Simulation summary

We ran r²SCAN+rVV10 on P63/mmc Ru(10-11) on Pm-3m TlCl(110) and found that its shortest distance across is 2.41 Å and its interface dipole is 0.740 eV.
When the tetragonal GeO2(100)/hexagonal CdSe(10-10) interface is calculated with r²SCAN+rVV10, the work of separation is 0.325 J/m², the shortest distance across is 3.04 Å and the interface dipole is 0.500 eV.
When the cubic FeCo(110)/tetragonal SnF4(001) interface is calculated with r²SCAN+rVV10, the shortest distance across is 1.99 Å and the interface dipole is -2.38 eV.
When a solid solution of potassium in aluminum at a temperature of 900 K is calculated with DFT-r2SCAN, the free energy of segregation to grain boundaries is -1.71 eV, the segregation energy at the deepest site is -2.53 eV and the volume added per dissolved atom is 22.2 Å³.
When CdGeIn3N5 (space group C222_1, no. 20) is calculated with DD-r²SCANH with spin-orbit coupling, the excess of the least direct gap over the band gap by DD-r2SCANH is 0.00 eV.
We ran DFT-r2SCAN on Bi3CaSc6 (space group P4mm, no. 99) and found that its density is 5.77 g/cm³, its energy above competing phases is 170 meV/atom, its cohesive energy is 3.78 eV/atom and its states at Fermi level is 0.62 per eV per atom.
We ran r²SCAN+rVV10 on Er2Ta3Ir15 (space group P4/mmm) (partner: Cu(001)) and found that its work of adhesion to Cu(001) by r2SCAN+rVV10 is 4.17 J/m² and its wetting ratio with Cu(001) by r2SCAN+rVV10 is 1.02.
When a TiN(001) coating on BeO(11−20) (wurtzite structure) is calculated with r²SCAN+rVV10, the spacing is 2.75 Å.
When a (001)-oriented surface of CuNaO12Sr2Ta2Ti2 (space group P4_2/n, no. 86) is calculated with DFT-r2SCAN, the surface energy is 1.42 J/m2.
We ran r²SCAN+rVV10 with HSE06 band edges on the rhombohedral BaSnF6(01-12)/cubic Lu2O3(110) interface and found that its valence offset (film less substrate) is -3.77 eV and its conduction offset (film less substrate) is -1.73 eV.
We ran r²SCAN+rVV10 with HSE06 band edges on a Ru(0001) coating on Zr-terminated CaZrO3(010) (orthorhombic perovskite structure) and found that its electron barrier is 2.35 eV.
When Cmc21 Bi2GeO5(100) on Fd-3m C(100) is calculated with r²SCAN+rVV10, the shortest distance across is 1.22 Å.
When Er on GaP(110) is calculated with r²SCAN with HSE06 band edges (remark: this method failed a lab check: a barrier's change between two contacts on one III–V crystal; this method failed a lab check: a barrier's change between two nitrides or other such compounds on Si or Ge; 4f levels left out), the electron barrier is 1.00 eV and the hole barrier is 1.23 eV.
We ran r²SCAN+rVV10 on the tetragonal LuVO4(100)/InSe(0001) [P6_3/mmc] interface and found that its work of separation is 0.274 J/m², its shortest distance across is 3.10 Å and its interface dipole is -0.0669 eV.
When an In0.5Al0.125Ga0.375As/Al0.6875In0.3125As heterostructure (substrate: InP(001)) is calculated with HSE06 + SOC, the electron barrier from the first layer into the second is 0.670 eV, the hole barrier from the first layer into the second is 0.214 eV, the calculated first layer's gap is 0.825 eV and the calculated second layer's gap is 1.71 eV.
When L12 CuAu3(111) on a hexagonal WSe2(0001) substrate is calculated with r²SCAN+rVV10 with HSE06 band edges (remark: this method failed a lab check: a barrier's change between two metals on one substrate), the electron barrier is 0.642 eV and the hole barrier is 0.773 eV.
When Fm-3m SrCl2(111) on I4/mcm KInTe2(100) is calculated with r²SCAN+rVV10 with HSE06 band edges, the valence offset (film less substrate) is -2.50 eV and the conduction offset (film less substrate) is 2.54 eV.
We ran r²SCAN+rVV10 with HSE06 band edges on the trigonal SiO2(10-10)/TiO2(110) [P4_2/mnm] interface, fit 3 and found that its valence offset (film less substrate) is -1.10 eV and its conduction offset (film less substrate) is 3.39 eV.
We ran r²SCAN+rVV10 on the α-Ti2Se(100)/cubic BeS(110) interface (remark: this method failed a lab check: work of separation) and found that its work of separation is 1.66 J/m².
We ran r²SCAN+rVV10 with HSE06 band edges on the cubic SrF2(110)/β-YSF(10-10) interface, fit 2 and found that its valence offset (film less substrate) is -2.80 eV and its conduction offset (film less substrate) is 2.74 eV.
When the cubic CdS(110)/1:2 ordered perovskite Ba3MgNb2O9(11-20) interface is calculated with r²SCAN+rVV10, the work of separation is 0.930 J/m², the shortest distance across is 2.22 Å and the interface dipole is 0.943 eV.
We ran r²SCAN+rVV10 on F-43m SiC(111)B on Fm-3m Be2C(111) and found that its work of separation is 2.71 J/m², its shortest distance across is 1.75 Å and its interface dipole is -0.116 eV.
We ran DFT-r2SCAN on O8PtSn3 (space group P2/m, no. 10) and found that its volume is 11.8 Å³/atom.
We ran DFT-r2SCAN on B6V5 (space group Amm2, no. 38) and found that its volume is 8.6 Å³/atom.